We ran DFT-HSE06 on CaB4O7 (P41212) and found that its calculated band gap is 8.57 eV.